Relaxed structures from a DFT study of interstitial Na at the threading screw (c-type) dislocation in ZnO (P63mc)

They can include metastable forms and reference structures, such as a clean host or a free molecule. Learned potentials proposed many of the starting structures, and made any amorphous part.

The defect in the dipole's cell (NaO336Zn336, charge +3, net moment 1.6 μB), relaxed in r2SCAN:
673
Lattice="17.7143 -19.567 2.6031 20.9673 19.567 -2.603 0 0 10.4225" pbc="T T T"
O 27.643 12.116 -1.494
O 18.049 12.105 -1.412
O 16.47 14.873 -1.429
O 21.225 12.135 -1.279
O 24.437 12.136 -1.307
O 19.614 14.971 -1.19
Zn 14.756 10.24 -1.062
O 22.835 14.956 -1.127
Zn 27.695 10.239 -0.911
Zn 16.386 12.991 -0.875
O 21.218 17.772 -0.885
Zn 16.391 7.482 -0.849
Zn 26.057 7.472 -0.752
Zn 18.002 10.242 -0.797
Zn 19.6 7.445 -0.66
Zn 21.217 10.258 -0.681
Zn 24.449 10.26 -0.715
Zn 26.082 13.039 -0.713
Zn 19.601 13.069 -0.667
Zn 17.977 4.656 -0.564
Zn 22.832 7.46 -0.626
Zn 22.835 13.053 -0.612
Zn 17.968 15.876 -0.597
Zn 21.208 4.666 -0.452
Zn 24.445 4.67 -0.485
Zn 21.216 15.848 -0.44
Zn 19.59 1.885 -0.207
Zn 22.796 1.887 -0.173
O 32.436 1.921 -0.185
O 5.145 4.649 -0.126
Zn 17.92 -0.895 0.119
Zn 21.168 -0.903 0.126
Zn 1.908 0.895 0.064
Zn 5.133 0.882 0.079
Zn 37.368 0.892 0.09
O 8.315 4.767 0.082
Zn 14.589 -0.892 0.206
Zn 24.391 -0.906 0.192
Zn 8.32 0.835 0.19
Zn 34.111 0.91 0.156
O 9.772 2.125 0.175
O 34.043 4.653 0.187
O 29.016 -2.182 0.414
Zn 27.559 -0.871 0.437
O 9.995 7.449 0.423
Zn 16.335 -3.668 0.531
Zn 6.736 3.658 0.491
O 11.451 -4.654 0.621
Zn 26.026 -3.693 0.602
O 11.645 4.642 0.612
O 11.596 10.246 0.574
O 30.957 -4.647 0.712
O 30.794 4.595 0.715
Zn 11.536 1.529 0.76
O 13.214 7.459 0.792
Zn 13.122 -3.599 0.867
Zn 32.512 3.612 0.903
Zn 9.831 3.92 0.932
Zn 8.284 6.571 0.857
O 29.242 7.421 0.935
O 14.81 10.263 0.917
Zn 27.587 -6.615 0.97
Zn 30.799 -1.694 1.008
O 8.275 -4.625 1.088
Zn 29.115 -4.021 1.083
O 32.735 -1.985 1.141
O 13.433 1.996 1.095
O 16.421 7.464 1.129
O 27.631 10.229 1.068
O 16.408 13.089 1.1
Zn 11.558 -6.51 1.243
O 9.95 -1.733 1.204
O 27.631 4.607 1.243
O 14.825 4.691 1.15
Zn 11.541 6.524 1.225
O 26.02 7.436 1.224
O 18.018 10.275 1.18
Zn 30.868 -6.536 1.342
O 19.605 7.439 1.318
O 21.213 10.276 1.298
O 24.422 10.271 1.263
O 19.611 13.111 1.312
O 26.037 13.083 1.268
Zn 9.947 -9.328 1.382
O 5.095 -4.62 1.39
O 17.98 4.609 1.416
Zn 30.926 6.474 1.35
O 22.814 7.448 1.354
Zn 13.141 9.332 1.391
O 22.82 13.09 1.367
O 17.996 15.94 1.386
Zn 9.965 -3.712 1.512
O 29.203 1.75 1.519
O 21.198 4.622 1.527
O 24.423 4.624 1.496
Zn 29.3 9.299 1.544
Zn 14.746 12.127 1.546
O 21.217 15.9 1.538
Zn 8.341 -6.523 1.611
O 6.712 -1.819 1.57
O 35.691 -1.745 1.615
Zn 32.514 -3.85 1.708
O 3.496 -1.811 1.714
O 16.33 1.767 1.683
O 25.98 1.829 1.731
Zn 13.142 3.829 1.671
Zn 14.754 6.584 1.665
Zn 16.37 9.345 1.706
Zn 27.658 12.071 1.745
O 19.56 1.809 1.773
O 22.786 1.82 1.807
Zn 29.339 3.794 1.78
Zn 27.682 6.533 1.754
Zn 26.053 9.318 1.813
Zn 17.982 12.135 1.824
Zn 16.354 14.933 1.799
Zn 17.969 6.519 1.914
Zn 19.594 9.324 1.892
Zn 22.822 9.334 1.933
Zn 24.442 12.127 1.926
Zn 6.75 -3.751 1.996
O 1.899 0.979 2.042
Zn 16.327 3.722 2.013
Zn 21.204 6.531 2.027
Zn 24.437 6.537 1.987
Zn 21.201 12.135 1.953
Zn 19.571 14.944 2.043
O 17.906 -0.995 2.102
O 21.175 -0.978 2.108
O 5.156 0.976 2.064
O 37.317 1.001 2.063
Zn 26.065 3.768 2.14
Zn 22.824 14.916 2.105
Zn 3.499 -3.737 2.15
O 14.549 -1.046 2.235
O 24.434 -0.978 2.18
O 8.371 0.996 2.188
O 33.952 1.098 2.167
Zn 19.569 3.737 2.202
Zn 22.812 3.747 2.237
Zn 8.258 -0.942 2.276
Zn 34.001 -0.923 2.26
Zn 11.059 -0.669 2.257
Zn 14.613 0.96 2.311
O 19.615 -14.906 2.409
O 19.564 -3.755 2.381
O 22.818 -3.754 2.418
Zn 5.118 -0.965 2.423
O 27.656 -0.978 2.413
Zn 37.303 -0.944 2.436
Zn 21.209 17.696 2.352
O 16.355 -14.892 2.484
O 16.31 -3.757 2.509
Zn 1.878 -0.952 2.453
Zn 30.281 0.559 2.51
Zn 17.936 0.943 2.477
Zn 21.165 0.95 2.526
Zn 27.468 0.949 2.539
O 6.765 3.747 2.48
O 17.981 -12.122 2.61
O 21.225 -12.119 2.588
O 19.593 -9.324 2.632
O 17.961 -6.531 2.612
O 21.201 -6.53 2.564
O 26.07 -3.761 2.592
Zn 24.375 0.957 2.553
O 24.434 -12.09 2.717
O 16.354 -9.339 2.747
O 22.824 -9.313 2.673
O 24.449 -6.541 2.674
O 11.541 1.094 2.687
O 14.728 -12.115 2.799
O 14.717 -6.58 2.816
Zn 19.543 -1.836 2.82
Zn 3.521 1.826 2.778
Zn 35.706 1.844 2.822
O 8.354 6.554 2.833
O 26.07 -9.35 2.869
O 27.667 -6.582 2.944
O 13.072 -3.803 2.855
Zn 16.279 -1.815 2.867
Zn 22.783 -1.836 2.86
O 30.856 -1.169 2.913
Zn 6.731 1.819 2.902
O 9.957 3.835 2.881
O 32.444 3.826 2.881
Zn 17.997 -15.87 2.974
Zn 21.224 -15.89 2.97
O 13.095 -9.333 3.01
O 29.265 -3.887 3.023
Zn 25.988 -1.848 3.035
O 9.986 9.305 3.025
Zn 14.779 -15.865 3.13
O 11.464 -12.136 3.119
Zn 17.962 -4.629 3.13
Zn 21.182 -4.632 3.082
Zn 5.112 4.627 3.097
Zn 19.608 -13.081 3.164
Zn 22.817 -13.091 3.221
Zn 19.59 -7.447 3.23
O 11.485 -6.523 3.223
Zn 24.402 -4.641 3.183
Zn 9.825 1.908 3.214
O 11.602 6.487 3.206
Zn 16.387 -13.073 3.265
Zn 17.998 -10.272 3.29
Zn 21.204 -10.266 3.259
Zn 16.389 -7.465 3.348
Zn 22.797 -7.438 3.267
O 30.924 -6.513 3.32
Zn 14.767 -4.687 3.323
O 30.846 6.483 3.335
Zn 24.396 -10.246 3.389
O 9.878 -9.329 3.36
Zn 29.108 -1.977 3.41
Zn 13.192 -1.946 3.42
Zn 32.622 1.96 3.412
Zn 8.259 4.673 3.392
Zn 34.16 4.69 3.355
O 13.204 9.282 3.37
Zn 13.159 -13.067 3.514
Zn 14.772 -10.258 3.475
Zn 25.993 -7.479 3.462
Zn 27.548 -4.708 3.514
O 9.769 -3.849 3.482
O 29.242 9.296 3.524
O 14.812 12.097 3.524
Zn 13.161 -7.468 3.644
O 8.247 -6.561 3.591
O 13.134 3.572 3.636
O 14.786 6.449 3.638
Zn 9.926 7.438 3.643
Zn 27.641 -10.249 3.65
O 32.503 -3.65 3.668
O 29.117 3.835 3.711
O 27.599 6.548 3.73
O 16.409 9.279 3.683
O 27.626 12.098 3.724
Zn 11.55 -10.28 3.79
Zn 29.244 -7.446 3.768
Zn 11.543 -4.644 3.821
O 26.013 9.323 3.789
Zn 11.537 10.241 3.81
O 18.028 12.102 3.799
O 16.449 14.902 3.769
Zn 11.476 4.638 3.866
Zn 30.928 4.612 3.942
O 17.996 6.459 3.892
O 19.618 9.287 3.869
O 22.818 9.309 3.911
O 21.219 12.132 3.932
O 24.431 12.144 3.905
Zn 9.943 -7.473 4.009
Zn 30.824 -4.657 3.97
O 6.682 -3.655 3.985
O 11.35 -1.372 3.983
O 16.363 3.639 3.99
O 21.209 6.481 4.004
O 24.412 6.485 3.966
Zn 13.123 7.434 4.042
O 19.609 14.959 4.025
O 3.468 -3.677 4.13
O 30.762 1.465 4.078
O 26.012 3.667 4.125
Zn 29.312 7.436 4.149
Zn 14.749 10.233 4.15
O 22.837 14.956 4.085
O 34.061 -0.779 4.243
O 19.581 3.674 4.179
O 22.799 3.68 4.215
O 8.197 -0.803 4.256
O 14.589 0.835 4.307
Zn 14.681 4.604 4.344
Zn 27.683 10.222 4.309
Zn 16.367 13.023 4.316
O 21.23 17.761 4.331
Zn 8.268 -4.778 4.366
Zn 9.564 -2.16 4.352
Zn 32.337 -1.805 4.408
O 1.868 -0.89 4.432
O 5.075 -0.883 4.402
O 37.313 -0.877 4.412
Zn 12.744 1.724 4.372
Zn 16.347 7.429 4.358
Zn 17.979 10.233 4.408
O 27.522 0.846 4.496
O 17.917 0.886 4.452
O 21.165 0.894 4.503
O 24.382 0.89 4.531
Zn 27.593 4.778 4.529
Zn 19.576 7.44 4.548
Zn 26.03 7.488 4.464
Zn 21.203 10.255 4.531
Zn 24.435 10.269 4.497
Zn 26.076 13.048 4.499
Zn 19.588 13.057 4.542
Zn 5.099 -4.661 4.617
Zn 28.946 2.141 4.615
Zn 17.928 4.639 4.65
Zn 22.812 7.462 4.588
Zn 22.827 13.054 4.601
Zn 17.956 15.855 4.628
Zn 24.414 4.672 4.726
O 19.574 -1.876 4.801
O 22.824 -1.879 4.841
Zn 35.636 -1.844 4.838
O 3.575 1.879 4.756
Zn 16.224 1.852 4.813
O 35.836 1.941 4.789
Zn 21.179 4.664 4.759
Zn 21.212 15.839 4.771
O 21.231 -15.818 4.949
Zn 6.682 -1.883 4.892
O 16.332 -1.878 4.854
O 6.858 1.857 4.884
O 17.98 -15.797 4.952
Zn 3.479 -1.885 4.954
O 26.075 -1.878 5.016
Zn 19.529 1.879 4.995
Zn 22.765 1.892 5.044
O 14.729 -15.774 5.101
O 19.609 -13.031 5.141
O 21.206 -4.652 5.061
O 17.956 -4.648 5.108
O 10.188 1.873 5.142
Zn 25.962 1.911 5.054
O 5.182 4.642 5.078
O 16.36 -13.019 5.241
O 22.843 -13.037 5.2
O 21.22 -10.238 5.238
O 19.593 -7.442 5.208
O 22.835 -7.439 5.245
O 24.462 -4.659 5.165
O 17.99 -10.249 5.267
O 16.378 -7.479 5.324
O 14.781 -4.776 5.302
O 29.294 -1.941 5.33
Zn 17.96 -0.891 5.327
Zn 21.19 -0.898 5.339
Zn 1.946 0.898 5.269
Zn 5.187 0.885 5.293
Zn 37.423 0.903 5.274
O 34.198 4.842 5.33
Zn 17.996 -17.723 5.373
O 24.448 -10.239 5.365
O 26.066 -7.475 5.436
O 13.319 -2.137 5.397
Zn 24.418 -0.888 5.412
Zn 14.767 -0.847 5.418
Zn 8.524 0.876 5.391
Zn 34.297 0.88 5.353
O 32.884 2.231 5.352
O 8.43 4.641 5.359
O 13.117 -12.977 5.484
O 14.735 -10.219 5.451
O 27.68 -4.701 5.481
Zn 19.612 -14.935 5.643
O 13.095 -7.46 5.626
Zn 19.587 -3.679 5.616
Zn 22.815 -3.688 5.647
Zn 27.693 -0.894 5.559
O 10.011 7.438 5.621
Zn 16.392 -14.928 5.736
O 29.324 -7.475 5.748
Zn 16.356 -3.669 5.72
Zn 6.761 3.654 5.722
Zn 18.009 -12.128 5.845
Zn 21.215 -12.118 5.821
O 11.489 -10.263 5.771
Zn 17.992 -6.481 5.838
Zn 21.205 -6.483 5.799
O 11.444 -4.651 5.818
Zn 26.031 -3.683 5.843
O 11.64 4.64 5.837
O 11.598 10.237 5.788
Zn 19.606 -9.299 5.866
Zn 22.81 -9.292 5.912
Zn 24.426 -6.49 5.912
O 30.931 -4.669 5.942
O 30.805 4.642 5.937
Zn 14.795 -12.102 6.016
Zn 24.402 -12.108 5.967
Zn 16.407 -9.33 5.98
O 9.871 -7.469 5.991
Zn 11.552 -1.557 5.973
Zn 31.13 1.535 5.979
O 13.204 7.437 6.017
Zn 26.03 -9.329 6.104
Zn 14.806 -6.586 6.066
Zn 13.259 -3.936 6.148
Zn 9.973 3.577 6.071
Zn 32.66 4.016 6.137
Zn 8.341 6.485 6.051
O 29.233 7.461 6.133
O 14.807 10.247 6.127
Zn 13.161 -9.333 6.239
Zn 27.638 -6.544 6.168
Zn 29.225 -3.682 6.198
O 8.254 -4.702 6.341
O 9.655 -2.006 6.296
O 14.806 4.609 6.316
O 16.406 7.437 6.334
O 27.64 10.277 6.288
O 16.432 13.032 6.296
Zn 11.56 -12.136 6.361
Zn 11.546 -6.536 6.425
O 32.574 -1.848 6.37
O 13.13 1.714 6.439
O 26.016 7.466 6.442
O 18.022 10.245 6.385
O 27.623 4.668 6.504
Zn 11.528 6.494 6.462
O 19.61 7.432 6.527
O 21.218 10.273 6.51
O 24.423 10.285 6.475
O 19.619 13.102 6.523
O 26.049 13.102 6.478
Zn 9.948 -9.34 6.589
Zn 30.851 -6.525 6.568
O 5.095 -4.612 6.596
O 29.162 1.897 6.554
O 17.984 4.614 6.632
Zn 30.908 6.529 6.56
O 22.821 7.446 6.567
Zn 13.142 9.312 6.6
O 22.829 13.095 6.579
O 18.009 15.934 6.62
Zn 13.118 3.692 6.737
O 21.21 4.618 6.739
O 24.437 4.614 6.707
Zn 14.751 12.112 6.744
O 21.232 15.9 6.75
Zn 32.473 -3.733 6.78
O 35.696 -1.788 6.82
O 16.369 1.81 6.808
Zn 14.743 6.509 6.836
Zn 29.304 9.332 6.756
Zn 8.329 -6.593 6.859
Zn 9.937 -3.845 6.869
O 3.51 -1.81 6.934
O 6.747 -1.777 6.864
Na 30.623 -1.024 6.93
Zn 16.366 9.319 6.906
O 19.58 1.812 6.976
O 22.822 1.812 7.023
O 26.08 1.781 7.027
Zn 29.312 3.785 6.975
Zn 27.683 6.585 6.979
Zn 26.062 9.351 7.026
Zn 18.004 12.098 7.033
Zn 16.412 14.844 7.014
Zn 17.968 6.524 7.123
Zn 19.603 9.315 7.102
Zn 22.831 9.334 7.143
Zn 24.458 12.141 7.137
Zn 6.75 -3.731 7.197
O 1.968 0.973 7.248
Zn 16.33 3.741 7.233
Zn 21.21 6.527 7.237
Zn 24.447 6.532 7.194
Zn 21.214 12.133 7.164
O 18.057 -17.664 7.348
O 17.941 -0.983 7.313
O 21.207 -0.977 7.32
O 5.209 0.985 7.274
O 34.416 0.988 7.316
O 37.467 0.986 7.253
Zn 26.08 3.741 7.345
Zn 19.594 14.934 7.252
Zn 22.845 14.922 7.315
Zn 3.5 -3.736 7.368
O 14.716 -1.012 7.419
O 24.477 -0.987 7.394
Zn 33.979 -0.928 7.399
O 8.558 1.037 7.42
Zn 19.578 3.739 7.406
Zn 8.458 -0.969 7.496
Zn 12.032 0.631 7.481
Zn 14.825 0.925 7.507
Zn 22.824 3.741 7.45
O 19.64 -14.905 7.621
O 22.837 -3.755 7.626
O 19.586 -3.747 7.595
Zn 5.134 -0.954 7.648
O 27.847 -1.022 7.619
Zn 37.297 -0.948 7.617
Zn 21.235 17.7 7.554
O 16.391 -14.884 7.713
O 16.33 -3.755 7.711
Zn 1.884 -0.954 7.664
O 31.527 0.891 7.671
Zn 17.957 0.957 7.673
Zn 21.189 0.952 7.732
Zn 27.786 0.965 7.651
O 6.787 3.746 7.7
O 18.003 -12.114 7.822
O 21.247 -12.123 7.799
O 19.609 -9.323 7.844
O 17.977 -6.527 7.818
O 21.216 -6.532 7.776
O 26.088 -3.742 7.821
Zn 24.433 0.95 7.755
O 24.479 -12.133 7.94
O 22.845 -9.325 7.888
O 24.46 -6.533 7.889
O 11.541 -1.126 7.91
O 14.783 -12.043 7.993
O 16.38 -9.313 7.956
O 14.739 -6.565 8.043
Zn 19.576 -1.827 8.036
Zn 3.578 1.833 7.987
O 8.371 6.562 8.026
O 26.081 -9.351 8.078
O 27.691 -6.58 8.141
O 13.133 -3.851 8.099
Zn 16.359 -1.829 8.137
Zn 22.82 -1.836 8.069
Zn 6.826 1.802 8.052
Zn 35.954 1.858 8.11
Zn 33.015 2.047 8.109
O 10.024 3.784 8.06
O 32.543 3.912 8.112
Zn 18.022 -15.875 8.186
Zn 21.249 -15.889 8.178
O 13.102 -9.313 8.22
O 29.322 -3.761 8.202
Zn 26.087 -1.803 8.192
O 9.984 9.307 8.237
Zn 14.791 -15.873 8.318
O 11.478 -12.107 8.347
Zn 17.986 -4.627 8.331
Zn 21.203 -4.632 8.292
Zn 5.137 4.62 8.319
Zn 19.625 -13.08 8.374
Zn 22.836 -13.098 8.435
Zn 19.603 -7.446 8.44
O 11.483 -6.5 8.408
Zn 24.425 -4.63 8.404
Zn 13.263 -1.928 8.448
O 11.602 6.503 8.442
Zn 16.401 -13.06 8.465
Zn 18.011 -10.267 8.504
Zn 21.218 -10.269 8.471
Zn 22.814 -7.445 8.476
Zn 8.327 4.667 8.526
O 30.842 6.464 8.543
Zn 24.42 -10.274 8.593
O 9.879 -9.294 8.57
Zn 16.414 -7.452 8.575
O 30.915 -6.519 8.551
Zn 14.832 -4.686 8.611
Zn 27.619 -4.69 8.638
Zn 9.905 1.926 8.624
Zn 34.257 4.726 8.643
O 13.208 9.302 8.579
Zn 13.225 -12.939 8.748
Zn 14.795 -10.207 8.692
Zn 26.014 -7.473 8.659
O 13.318 3.83 8.706
O 29.248 9.291 8.736
O 14.826 12.102 8.725
Zn 13.162 -7.446 8.845
O 8.296 -6.464 8.834
O 32.587 -3.79 8.78
O 9.944 -3.595 8.835
O 14.839 6.541 8.816
Zn 27.643 -10.267 8.859
Zn 29.085 -1.967 8.896
Zn 9.925 7.442 8.864
O 16.428 9.316 8.886
Zn 11.55 -10.244 9.004
Zn 29.241 -7.459 8.99
O 29.229 3.645 8.979
Zn 11.544 4.625 9.038
O 27.636 6.512 8.955
O 26.031 9.314 9.002
Zn 11.535 10.239 9.02
Zn 11.607 -4.653 9.073
Zn 30.852 -4.646 9.133
O 18.016 6.474 9.104
O 19.632 9.29 9.081
O 22.829 9.307 9.122
Zn 9.96 -7.444 9.242
O 6.715 -3.65 9.175
O 11.743 1.345 9.201
O 16.402 3.643 9.223
Zn 30.991 4.599 9.154
O 21.226 6.482 9.215
O 24.431 6.481 9.173
Zn 13.142 7.45 9.233
O 3.492 -3.675 9.346
O 26.043 3.666 9.328
O 30.91 -1.209 9.409
O 34.145 -0.762 9.438
O 19.613 3.674 9.385
O 22.826 3.679 9.429
Zn 29.331 7.438 9.38
Zn 8.391 -4.62 9.539
O 8.476 -0.842 9.495
Zn 31.332 0.585 9.523
O 14.895 0.787 9.486
Zn 6.73 -7.433 9.555
Zn 32.736 -2.07 9.587
Zn 10.301 -1.745 9.562
O 1.9 -0.891 9.645
O 5.155 -0.892 9.624
O 37.349 -0.862 9.605
Zn 13.525 2.141 9.575
Zn 14.813 4.762 9.599
O 27.64 0.821 9.7
O 18.008 0.874 9.651
O 21.202 0.886 9.709
O 24.402 0.871 9.735
Zn 27.665 4.723 9.692
Zn 5.141 -4.64 9.83
Zn 6.842 -1.863 9.997
O 19.544 -1.878 10.016
O 22.797 -1.889 10.05
Zn 35.701 -1.829 10.048
O 3.528 1.878 9.967
O 6.763 1.873 10.039
O 16.254 -1.867 10.12
Zn 16.398 1.872 10.135
O 35.718 1.91 10.086
Zn 28.988 2.112 10.053
O 18.014 -15.797 10.169
O 21.254 -15.812 10.158
Zn 3.531 -1.876 10.154
O 26.041 -1.886 10.183
Zn 26 1.884 10.164
O 14.766 -15.78 10.315
O 21.185 -4.653 10.271
O 17.925 -4.642 10.312
O 16.367 -13 10.446
O 19.611 -13.021 10.352
O 22.844 -13.044 10.412
O 21.212 -10.236 10.448
O 19.574 -7.435 10.419
O 24.438 -4.664 10.383
O 12.936 -1.889 10.375
O 17.974 -10.227 10.481
O 16.336 -7.432 10.549
O 22.818 -7.442 10.453
Zn 18.095 -17.719 10.599
O 24.434 -10.252 10.568
O 26.03 -7.512 10.635
O 27.6 -4.808 10.615
O 14.672 -4.655 10.578
O 13.145 -12.965 10.723
O 14.732 -10.203 10.669
O 13.078 -7.451 10.824
Zn 19.567 -3.682 10.825
Zn 16.43 -14.905 10.924
Zn 19.642 -14.923 10.853
Zn 22.796 -3.693 10.861
Zn 21.222 -12.116 11.032
O 11.485 -10.259 10.982
O 29.316 -7.466 10.972
Zn 21.192 -6.484 11.009
Zn 18.015 -12.109 11.054
Zn 19.601 -9.293 11.077
Zn 22.807 -9.296 11.118
Zn 17.977 -6.472 11.057
Zn 24.412 -6.497 11.116
Zn 14.822 -12.075 11.247
Zn 24.413 -12.123 11.163
Zn 16.395 -9.29 11.195
O 9.882 -7.455 11.217
Zn 26.013 -9.356 11.314
Zn 14.748 -6.501 11.264
Zn 13.154 -9.314 11.453
Zn 11.556 -12.134 11.561
O 18.001 -17.672 12.577
